Simulation summary

crystal, symmetry, system, theory, remark, result
amorphous In-Ga oxide (In:Ga = 3:1), -, "In atom (bonded to 6 O; 3.85 Å from the defect) at an O vacancy holding one H (charge +1; as H on metal; the missing O was bonded to 2 In and 2 Ga; nearest metals Ga at 2.0 Å, In at 2.1 Å, Ga at 2.3 Å, In at 2.7 Å and Ga at 3.3 Å)", LAK on r2SCAN geometries, "such values missed their lab check, which had only other elements; a learned potential made the glass", C_Q (e²qQ/h) of ¹¹⁵In -125 MHz
surface reaction MoO(NH2)(OH)(ads) → MoO2(NH2)(ads) + H(ads) on the Mo/N-terminated (001) plane of β-Mo2N, -, -, optB88-vdW//rev-vdW-DF2, this method puts whole depositions too far uphill, "reaction energy relative to isolated adsorbed species, without coadsorbate interactions -0.61 eV"
4H-SiC, -, "O-for-C substitution (OC), 4H polytype, C(h) site, q = +2, no phonon-carrier scattering, defect concentration 1×10²⁰ cm⁻³", PBEsol (partly with r2SCAN force constants) + T-matrix and Boltzmann transport, the same calculation in r2SCAN missed its lab check on dopants that give free carriers; the defect's scattering is probably a little low, lattice thermal conductivity perpendicular to the c axis at 300 K 257 W m-1 K-1; lattice thermal conductivity along the c axis at 300 K 219 W m-1 K-1
Si(110) with a monolayer of H (one on each outermost Si atom), -, "etch step (*Si)SiF3 + H2O(g) → *SiH + SiF3(OH)(g) (H2O breaking the last Si-Si back bond; once the site has reacted with 2 HF), lateral cell size: 1.25 nm²", r2SCAN+rVV10, may include the relief of strain in an etched pit, "outward dipole difference per cell, μ_final − μ_initial, between the surfaces after and before the step, with any gaseous product desorbed 0.16 e Å"
an N vacancy near the interface of Si3N4 on the polar faces of GaN, -, "4.0 Å into the amorphous Si3N4 from interface 2, the N face, (000-1), of GaN against Si3N4, at a site bonded to 3 Si", DFT-HSE06, one site in one model; a metastable level; this method missed its lab check, "optical (vertical) defect level for charge +2 → +1, referenced to the valence band edge of GaN 2.74 eV; reorganisation energy released in charge state +1 after vertical charge transition from +2 1.53 eV; configuration coordinate displacement ΔQ for the +2/+1 transition 3.2 amu^½ Å"
SiBrCl3 adsorbed on C49 TiSi2(021) with Si termination (a < c < b setting), -, -, rev-vdW-DF2, -, ΔZPE of adsorption 0.02 eV; Bader charge on the adsorbate (net) -0.05 e; work function shift on adsorption at 1 adsorbate per 1.36 nm² -0.05 eV; wavenumber of the stiffest harmonic adsorbate mode 586 cm-1
t-phase Hf0.5Zr0.5O2 (space group P42/nmc) with 12.5 cation% Sn, -, "fully relaxed Hf14Zr14Sn4O64 supercell, one special quasi-random structure", DFT (LDA), the same calculation in r2SCAN+rVV10 missed its lab check, "mean static dielectric constant at fixed strain 57.4; lowest eigenvalue of the clamped static dielectric tensor 19.0; intermediate principal low-frequency dielectric constant at constant strain, ionic plus electronic 72.2; highest principal component of the static clamped-strain permittivity 81.0"
rutile SnO2, -, "P interstitial (P(i)), atoms exchanged with reservoirs of the pure elements", rev-vdW-DF2 with HSE06 band edges, a lower state may be missing; an unsure finite-size correction; not checked against measurements, defect formation energy at mid-gap -2.04 eV; thermodynamically stable charge state at E_F = E_VBM + E_g/2 5 e
a 4-atom Mo cluster on bare NiAl(110), -, "lowest form found, unreacted with the surface", r2SCAN+rVV10, this method missed its lab check, energy gain per atom on clustering of isolated adatoms (positive if clustering is favorable) 1.47 eV; formation energy per atom with respect to bulk metal 1.68 eV; energy released per atom on forming the adsorbed cluster from free gas-phase atoms (positive if exothermic) 4.30 eV; ΔE of fission into supported clusters of size 2 and 2 2.35 eV
amorphous phase of In-Ga-Zn-O with 5:1:6 cation stoichiometry, -, "O atom (neighbours Zn at 1.88 Å (which has 4 O), Zn at 2.00 Å (5 O), In at 2.13 Å (7 O), Zn at 2.32 Å (5 O)), defect-free, melt-quenched sample 1, broadened by 1 eV, energy scale aligned to the experimental peak of ZnO", r2SCAN with half a core hole, such values missed their lab check; a learned potential made the glass, oxygen K-edge XAS onset (0.25 Mb cross-section threshold) 531.50 eV; centre of gravity of the oxygen K-edge X-ray absorption spectrum over 528–548 eV 538.75 eV; energy of the 1st of 2 peaks in the oxygen K-edge X-ray absorption spectrum 534.9 eV; energy position of oxygen K-edge XANES peak 2 of 2 539.2 eV
single Hf atom adsorbed on Ta(110), -, -, RPBE, the same calculation in r2SCAN+rVV10 missed its lab check on barriers, minimum activation energy for surface diffusion by hopping 0.368 eV
V_N near the Si3N4/Al0.25Ga0.75N interface on the polar faces of Al0.25Ga0.75N, -, "Al0.25Ga0.75N side of interface 2, the N-face (000-1) of Al0.25Ga0.75N facing Si3N4, 0.8 Å in, 3 Ga and 1 Si neighbours", DFT-HSE06, one site in one model; this method missed its lab check, "optical (vertical) defect level for charge 0 → -1, referenced to the valence band edge of Al0.25Ga0.75N 3.85 eV; reorganisation energy released in charge state -1 after vertical charge transition from 0 0.86 eV; optical (vertical) defect level for charge -1 → 0, referenced to the valence band edge of Al0.25Ga0.75N 2.16 eV; reorganisation energy released in charge state 0 after vertical charge transition from -1 0.84 eV; configuration coordinate displacement ΔQ for the 0/-1 transition 3.3 amu^½ Å"
gas-phase dissociation NbF5(NH3)⁺ (in loosely held pieces) → NbF4(NH3) + F⁺, -, -, ωB97M-V//ωB97X-D3(BJ), not checked against measurements, dissociation energy at 0 K 12.23 eV
Si27C18O45H54 supercell representing low-k OSG (SiCOH) with 2 terminal methyls per 3 Si, -, "reaction Si-CH3 + CH3OH → Si-OCH3 + CH4 of one molecule with one Si-CH3 bond, at one 1.84 Å bond picked for a low transition state and for a low product, with the attacked Si bonded to 3 O and 1 C, and the leaving C to 3 H and 1 Si at angles of 109°, 112° and 112° to the bond, at the transition state", r2SCAN+rVV10, the glass is a bond-switching model, imaginary-mode wavenumber with the rest of the host held rigid 1039 cm-1; distance between the attacked Si and the leaving C 2.23 angstrom; distance of the molecule's oxygen atom from the attacked silicon atom 1.79 angstrom; distance between the O of the molecule and the transferred H 1.11 angstrom; C(leaving)–H(transferred) distance 1.51 angstrom
zinc blende AlN with Sc on 37.5% of the cation sites, -, "stress-free, one quasi-random Al30Sc18N48 cell", r2SCAN+rVV10, -, cell volume per cation 23.57 Å^3
Pd, Fm-3m, "under (111)[11-2] shear, all other stress components relaxed", DFT-PBEsol, not checked against measurements, engineering shear strain γ at the ideal shear strength 17.5 %
a-InGaZnO4 (cooling rate 270 K/ps), -, "In atom (bonded to 5 O; 3.92 Å from the defect) at an O vacancy (charge 0; the missing O was bonded to 2 In and 1 Zn; nearest metals Zn at 1.7 Å, In at 1.9 Å, In at 2.4 Å, Zn at 2.9 Å and Zn at 3.1 Å)", DFT-r2SCAN, "such values missed their lab check, which had only other elements; a learned potential made the glass", C_Q (e²qQ/h) of ¹¹⁵In -202 MHz; η (EFG) 0.85
Pd5SnSi, P4/mmm, r2SCAN structure, r2SCAN+SOC + Boltzmann transport with a constant mean free path, the same calculation in r2SCAN missed its lab check, apparent carrier concentration from the magnitude of the mean Hall coefficient at 295 K 1.57 ×10²² cm⁻³; Hall mobility per nm of mean free path at 295 K 1.35 cm² V⁻¹ s⁻¹
gas-phase dissociation Fe(dmbd)(CO)2 → Fe(dmbd)(CO) + CO, -, "dmbd: 2,3-dimethylbutadiene", B2GP-PLYP-D3(BJ)//ωB97X-D3(BJ), not checked against measurements; a ground state's spin is unsure; spin-contaminated, bond dissociation energy at 0 K 1.19 eV
pristine Mo(110), -, "F atom (in CF; bonded to C) of reacted CF2 (split into CF (on Mo) and F (on Mo)), adsorbed at a surface density of 0.89 × 10¹⁴ per cm²", r2SCAN ΔSCF on r2SCAN+rVV10 geometries, "its lab check passed, but had no case like this; other products may be lower", "F 1s binding energy (referenced to the Fermi level, calibrated to one measured line) 685.16 eV"
ferroelectric orthorhombic ZrO2, -, "P-for-O substitution (PO), Wyckoff site 4a, neighbours Zr: 3, O: 1, mean distance 2.23 Å, each chemical potential equal to the energy per atom of the pure element", r2SCAN with HSE06 band edges, not checked against measurements, defect formation energy at mid-gap 7.56 eV; thermodynamically stable charge state at E_F = E_VBM + E_g/2 3 e
hexagonal La2O3, -, "H interstitial (H(i)), net magnetization 1 μB (q = 0), 0 μB (q = -1), metastable geometry for q = 0", DD-r2SCAN, one charge is never the lowest (negative U); such values missed their lab check, free-to-bound emission linewidth at 0 K (electron capture in charge state 0) 0.52 eV
GaN, -, "missing N atom complexed with a Sc-for-Ga substitution (VN–ScGa), spin magnetic moments of 0 and 1 μB in charge states +1 and 0, respectively", DD-r2SCAN, such values missed their lab check, luminescence band width at 0 K for capture of a hole by the defect with charge 0 0.39 eV
gas-phase reaction RuCpEt(CO)2 + SiH4 → RuCpH(CO)2 + SiH3Et, -, -, ωB97M(2)//PBE0-D3(BJ), not checked against measurements, enthalpy of reaction at 298 K -55.8 kJ/mol